Tetrakis(dimethylamido)hafnium adsorbed on a full inhibitor layer of FC6H4NH2 (bound by FC6H4NH2 → C6H5NF* + ½ H2; 2.7 per nm²), less one molecule per cell, on clean tungsten (110) surface (1.48 nm² surface unit cell) was studied in transition-state theory on rev-vdW-DF2//r²SCAN+rVV10 (remark: not checked against measurements; with estimated vibrations), where its log10 of the molecular desorption rate constant in s⁻¹ at 150 °C equals 12.3.
Within transition-state theory on HSE06-D3(BJ)//r²SCAN+rVV10, tetrakis(ethylmethylamido)hafnium adsorbed on β-Si3N4(0001) terminated with 6.0 Cl/nm² and 6.0 NH/nm² (1.50 nm² surface unit cell) (remark: not checked against measurements) is found to have a log10 of the molecular desorption rate constant in s⁻¹ at 150 °C of 10.6 and a log10 of the molecular desorption rate constant in s⁻¹ at 250 °C of 12.2.
Within transition-state theory on HSE06-D3(BJ)//r²SCAN+rVV10, trimethylgallium adsorbed on a full inhibitor layer of (dimethylamino)trimethylsilane (bound by SiMe3(NMe2) + H* → SiC3H9* + C2H7N; 2.8 per nm²), less one molecule per cell, on a-SiO2 with a surface OH coverage of 4.1 per nm² (1.45 nm² surface unit cell) (remark: not checked against measurements; one patch of a glass that a learned potential made; the slab has a lower form; with estimated vibrations) is found to have a log10 of the molecular desorption rate constant in s⁻¹ at 150 °C of 12.0.
Within transition-state theory on optB88-vdW//r²SCAN+rVV10, dimethylbis(methylcyclopentadienyl)hafnium adsorbed on a full inhibitor layer of butanethiol (bound by BuSH → C4H9S* + ½ H2; 6.1 per nm²) on clean copper (111) surface (1.48 nm² surface unit cell) (remark: not checked against measurements; with estimated vibrations) is found to have a log10 of the molecular desorption rate constant in s⁻¹ at 150 °C of 11.6 and a log10 of the molecular desorption rate constant in s⁻¹ at 250 °C of 12.9.
HfCl4 adsorbed on a full inhibitor layer of pivalic acid (bound by tBuCOOH + OH* → C5H9O2* + H2O; 3.3 per nm²) on amorphous HfO2 with 6.7 OH per nm² (1.19 nm² cell) was studied in transition-state theory on r²SCAN+rVV10 (remark: not checked against measurements; it binds more strongly between the inhibitors; one patch of a glass that a learned potential made; rates may be too high at low temperature; with estimated vibrations), where its log10 of the molecular desorption rate constant in s⁻¹ at 150 °C equals 12.4.
Within transition-state theory on rev-vdW-DF2//r²SCAN+rVV10, bis(ethylcyclopentadienyl)ruthenium adsorbed on a full inhibitor layer of imidazole (bound by imidazole → C3H3N2* + ½ H2; 4.4 per nm²) on clean ruthenium (0001) surface (1.57 nm² surface unit cell) (remark: not checked against measurements; with estimated vibrations) is found to have a log10 of the molecular desorption rate constant in s⁻¹ at 150 °C of 12.6.
H2O adsorbed on a full inhibitor layer of 3-hexyne (bound by hexyne → C6H9* + H*; 2.6 per nm²) on bare (001) face of TiSi2 in the C54 structure (Strukturbericht notation) (1.57 nm² surface unit cell) was studied in transition-state theory on r²SCAN+rVV10 (remark: this method missed its lab check on layers' densities and losses; the slab has a lower form), where its log10 of the molecular desorption rate constant in s⁻¹ at 150 °C equals 12.7.
Within transition-state theory on HSE06-D3(BJ)//r²SCAN+rVV10, H2O adsorbed on a full inhibitor layer of 3-hexyne (bound by hexyne + H* → C6H11*; 2.7 per nm²) on model native oxide of W: a-WO3, 4.1 OH nm⁻² (1.46 nm² surface unit cell) (remark: r2SCAN+rVV10 missed its lab check on layers' densities and losses; one patch of a glass that a learned potential made) is found to have a log10 of the molecular desorption rate constant in s⁻¹ at 150 °C of 12.9.
MoO2Cl2 adsorbed on a full inhibitor layer of octylphosphonic acid (bound by OctPO3H2 → OctPO3H2*; 4.5 per nm²) on a-Al2O3 with a surface OH coverage of 7.2 per nm² (1.11 nm² surface unit cell) was studied in transition-state theory on HSE06-D3(BJ)//r²SCAN+rVV10 (remark: not checked against measurements; one patch of a glass that a learned potential made; the reference layer relaxed to a lower form; the slab has a lower form; with estimated vibrations), where its log10 of the molecular desorption rate constant in s⁻¹ at 250 °C equals 12.9.
Within transition-state theory on HSE06-D3(BJ)//r²SCAN+rVV10, H2 adsorbed on Si(100)-(2×1), with one H on each dimer atom, carrying the product of Mo(PhEt)2 → Mo(PhEt)* + PhEt (with further changes of bonds) (1.18 nm² surface unit cell) (remark: not checked against measurements; the precursor's own reaction is doubtful) is found to have a log10 of the molecular desorption rate constant in s⁻¹ at 450 °C of 13.1.
Within transition-state theory on rev-vdW-DF2//r²SCAN+rVV10, H2 adsorbed on a full inhibitor layer of N,N-dimethylaniline (bound by PhNMe2 → C8H10N* + ½ H2; 2.2 per nm²) on bare TiN(100) (1.78 nm² cell) (remark: r2SCAN+rVV10 missed its lab check on layers' densities and losses) is found to have a log10 of the molecular desorption rate constant in s⁻¹ at 150 °C of 12.8, a log10 of the molecular desorption rate constant in s⁻¹ at 250 °C of 12.8, a log10 of the molecular desorption rate constant in s⁻¹ at 350 °C of 12.8 and a log10 of the molecular desorption rate constant in s⁻¹ at 450 °C of 12.7.
B2H6 adsorbed on H-terminated Ge(100)-(2×1), one H per surface dimer atom (1.28 nm² surface unit cell) was studied in transition-state theory on HSE06-D3(BJ)//r²SCAN+rVV10 (remark: not checked against measurements), where its log10 of the molecular desorption rate constant in s⁻¹ at 150 °C equals 12.3, its log10 of the molecular desorption rate constant in s⁻¹ at 250 °C equals 12.7, its log10 of the molecular desorption rate constant in s⁻¹ at 350 °C equals 13.0 and its log10 of the molecular desorption rate constant in s⁻¹ at 450 °C equals 13.1.
Tetrakis(tert-butoxo)hafnium adsorbed on 4H-SiC(0001) surface with each outermost Si atom capped by a single H (1.56 nm² surface unit cell) was studied in transition-state theory on optB88-vdW//r²SCAN+rVV10 (remark: not checked against measurements; on the hexagonally stacked one of this polytype's two terraces), where its log10 of the molecular desorption rate constant in s⁻¹ at 150 °C equals 8.4, its log10 of the molecular desorption rate constant in s⁻¹ at 250 °C equals 10.4, its log10 of the molecular desorption rate constant in s⁻¹ at 350 °C equals 11.8 and its log10 of the molecular desorption rate constant in s⁻¹ at 450 °C equals 12.7.
An inhibitor layer of pyridine (bound by pyridine → pyridine*) on model Ru native oxide: disordered RuO2 overlayer on Ru(0001), 3.8 OH per nm² (1.57 nm² surface unit cell, packing density 0.6 molecules/nm²) was studied in transition-state theory on r²SCAN+rVV10 (remark: this method missed its lab check on layers' densities and losses; one patch of a glass that a learned potential made), where its log10 of the molecular desorption rate constant in s⁻¹ at 150 °C equals -1.2, its log10 of the molecular desorption rate constant in s⁻¹ at 250 °C equals 2.4, its log10 of the molecular desorption rate constant in s⁻¹ at 350 °C equals 4.8 and its log10 of the molecular desorption rate constant in s⁻¹ at 450 °C equals 6.5.
Within transition-state theory on r²SCAN+rVV10, tricarbonyl(trimethylenemethane)ruthenium adsorbed on a full inhibitor layer of trimethoxy(propyl)silane (bound by Si(nPr)(OMe)3 → SiC6H15O3* + ½ H2; 1.4 per nm²) on clean cobalt (0001) surface (1.47 nm² surface unit cell) (remark: not checked against measurements; it binds more strongly between the inhibitors; with estimated vibrations) is found to have a log10 of the molecular desorption rate constant in s⁻¹ at 150 °C of 12.4.
Within transition-state theory on rev-vdW-DF2//r²SCAN+rVV10, MoO2Cl2 adsorbed on a full inhibitor layer of butanethiol (bound by BuSH → C4H9S* + ½ H2; 5.7 per nm²) on bare Ir(111) (1.59 nm² cell) (remark: not checked against measurements; with estimated vibrations) is found to have a log10 of the molecular desorption rate constant in s⁻¹ at 250 °C of 12.9.
Within transition-state theory on rev-vdW-DF2//r²SCAN+rVV10, tricarbonyl(trimethylenemethane)ruthenium adsorbed on a full inhibitor layer of aniline (bound by aniline + OH* → C6H6N* + H2O; 3.6 per nm²), less one molecule per cell, on wurtzite CoO(0001) with 5.7 bridging OH per nm² (a model of cobalt's native oxide) (1.40 nm² cell) (remark: not checked against measurements; this method nearly closes the oxide's gap; with estimated vibrations) is found to have a log10 of the molecular desorption rate constant in s⁻¹ at 150 °C of 12.1.
H2 adsorbed on a-MoO3 (4.1 OH nm⁻²), modelling the native oxide of molybdenum, bearing the surface product of O-H* + MoF6 → O-MoF5* + HF (1.46 nm² surface unit cell) was studied in transition-state theory on HSE06-D3(BJ)//r²SCAN+rVV10 (remark: not checked against measurements; one patch of a glass that a learned potential made; the precursor's own reaction is doubtful), where its log10 of the molecular desorption rate constant in s⁻¹ at 150 °C equals 12.6, its log10 of the molecular desorption rate constant in s⁻¹ at 250 °C equals 12.6, its log10 of the molecular desorption rate constant in s⁻¹ at 350 °C equals 12.5 and its log10 of the molecular desorption rate constant in s⁻¹ at 450 °C equals 12.5.
Within transition-state theory on optB88-vdW//r²SCAN+rVV10, H2 adsorbed on a full inhibitor layer of C6H6 (bound by C6H6 → C6H5* + ½ H2; 2.6 per nm²) on clean molybdenum (110) surface (1.54 nm² surface unit cell) (remark: r2SCAN+rVV10 missed its lab check on layers' densities and losses) is found to have a log10 of the molecular desorption rate constant in s⁻¹ at 350 °C of 13.1 and a log10 of the molecular desorption rate constant in s⁻¹ at 450 °C of 13.1.